Compound	Symmetry	System	Functional	Remark	Conduction-band effective mass [m0]	expt.
ScY6GaN8	P3m1	-	PBEsol	-	0.47	-
C$_{8}$H$_{9}$NSe	P$\bar{1}$	(001)-plane biaxial strain: -0.75%	r2SCAN+D3(BJ)	-	1.66	-
NiPdSn$_{2}$S$_{6}$	Cm	-	r2SCAN+rVV10	-	0.47	-
PbZn$_{7}$O$_{8}$	P3m1	(0001)-plane biaxial strain: +1.5%	PBEsol	-	0.59	-
B$_{2}$AsP	P$\bar{4}$m2	-	LDA	-	0.33	-
TlH$_{2}$N	P2$_{1}$/m	(001)-plane biaxial strain: +0.5%	rev-vdW-DF2	-	0.34	-
GeSn$_{2}$Zn$_{3}$O$_{6}$	P4mm	P = 2 GPa	LDA	-	0.68	-
Ba$_{2}$TiSnO$_{6}$	P4/mmm	+5.4% [001]/[110] shear strain	HSE06	-	0.39	-
FeSn$_{2}$C$_{6}$P$_{6}$	P$\bar{3}$1m	-	rVV10	-	0.46	-
Ge$_{2}$Bi$_{2}$Se$_{5}$	Cm	-	MGGAC	-	0.21	-
Li$_{2}$MgSnSe$_{4}$	I$\bar{4}$	-	TASK	doubtful	0.81	-
B$_{4}$P$_{3}$As	Amm2	-	GFN1-xTB (tight binding)	doubtful	0.44	-
C9H6FNO3Se	P-1	on the lattice of C9H6FNO3S	HSE12s	-	2.92	-
BaAl$_{2}$Ti$_{2}$O$_{8}$	P$\bar{3}$	-	LAK	-	0.63	-
CsCl-type SrTe	Pm-3m	at 3 GPa	HSE06	-	0.34	-
LaSnSbO6	P-31c	-	TM	-	0.42	-
ordered PbSe$_{0.5}$S$_{1.5}$	Pma2	-	r2SCAN	doubtful: the gap is so narrow that the bands may be inverted	0.16	-
chalcopyrite copper aluminum sulfide	-	+4.5% [100]/[001] shear strain	r2SCAN	doubtful: the result may have an error that comes from the set-up or the analysis	0.30	unstrained CuAlS2 (I-42d): electron mass 0.12 m_e (single crystal, exciton reflectivity analysis)
magnesium tetraboride	Pnma	(001)-plane biaxial strain: +3.6%	mBJ	-	0.47	-
In2AlGaSe6	P1	-	PBEsol	-	0.13	-
CdBi2S4	R-3m	-0.75% uniaxial strain along [1-100]	r2SCAN+D3(BJ)	-	0.24	-
InVO4	Cmcm	+2% biaxial strain in the (001) plane	r2SCAN	-	2.27	-
C$_{15}$H$_{7}$Cl$_{2}$N$_{4}$O$_{2}$	P2$_{1}$/c	P = 1 GPa	LDA	-	0.87	-
Li$_{4}$CdN$_{2}$	C2/m	(0001)-plane biaxial strain: -1.2%	r2SCAN+D4	doubtful	0.61	-
NaScAg$_{2}$Cl$_{6}$	R3	P = 6 GPa	HLE17	doubtful	4.89	-
C6H14N8NiO2	P21/c	-	rev-vdW-DF2	-	1.55	-
Se2S	P21	-	rev-vdW-DF2	doubtful: it relaxed to a cell whose proportions differ from the given one's by over 8%	0.38	-
ordered Mg$_{0.5}$Cd$_{0.25}$Zn$_{0.25}$S	P3m1	+2.4% (0001) biaxial strain, out-of-plane dimension fixed	PBEsol	-	0.20	-
iodine trichloride	P$\bar{1}$	-	mTASK	doubtful	1.08	-
sulphur	P$\bar{1}$	P = 1.5 GPa	PBEsol+D3	doubtful	0.98	-
Sc$_{4}$In$_{3}$N$_{7}$	I4/mmm	(001)-plane biaxial strain: -1%	PBEsol	-	0.27	-
ordered In$_{0.25}$Al$_{0.75}$As$_{0.5}$P$_{0.5}$	P3m1	-1.5% [11$\bar{2}$0] uniaxial strain	r2SCAN	-	0.38	-